Computed values

Within ωB97M-V//r2SCAN+rVV10, the reaction Al* + 3 F* + 2 CH3COOH(g) → AlF(CH3COO)2(g) + 2 HF(g) at the added Al atom (originally bonded to 5 F) on defective α-AlF3(01-12) surface with one AlF3 added as an ad-unit (1.92 nm² slab cell) (remark: r2SCAN+rVV10 missed its lab check on which materials etch) is found to have a ΔE_rxn per atom removed (overall reaction) of 2.89 eV.
The reaction Hf* + 4 F* + 3 H(Me2amd)(g) → Hf vacancy + HfF(Me2amd)3(g) + 3 HF(g) (Me2amd = N,N'-dimethylacetamidinate) at a top Hf atom (originally bonded to 6 F; already out on the surface, 6.3 Å from its lattice site) on fluorinated m-HfO2(-111) with 18.3 F/nm² (on a reconstructed surface, cell area 1.31 nm²) was studied in HSE06-D3(BJ)//r2SCAN+rVV10 (remark: r2SCAN+rVV10 missed its lab check on which materials etch; the surface has many rebuilt forms, and lower ones may exist; the surface is metastable, as it has a lower form), where its ΔE_rxn per atom removed (overall reaction) equals 3.59 eV.
Within RPBE//r2SCAN+rVV10, the reaction Zr* + 4 F* + 3 Ga(NMe2)3(g) → Zr vacancy + ZrF(NMe2)3(g) + 3 GaF(NMe2)2(g) at a top Zr atom (originally bonded to 6 F) on ZrF4 (β polymorph), (-111) surface (1.80 nm² slab cell) (remark: r2SCAN+rVV10 missed its lab check on which materials etch) is found to have a ΔE_rxn per atom removed (overall reaction) of 1.63 eV.